According to HSE, cubic Nb$_6$PtAu in Pm$\bar{3}$ (remark: doubtful: it includes the strain energy of another functional's geometry) has an E$_{mix}$ (ref. Nb$_3$Pt and Nb$_3$Au, both Pm$\bar{3}$n) of -3.476 meV/atom.